Calculated properties

We ran r2SCAN on r2SCAN+rVV10 geometries on a surface Si atom (bonded to 3 Si, and to Si of the adsorbate; 1.7 Å below the adsorbate-free surface's top heavy atom) beside reacted Si2H6 (split into H5NSi (with NH2 from the slab, with no bond to the surface) and SiH3 (on Si)) on NH₂/H-terminated Si(100)-(2×1) (one of each per dimer, all NH₂ on the same side of the dimer row) (coverage 0.85 per nm²) (remark: other products may be lower) and found that its ground-state Bader charge of Si is 0.01 e and its atoms-in-molecules (AIM) charge on Si with the core vacancy present and its charge counted is -1.50 e.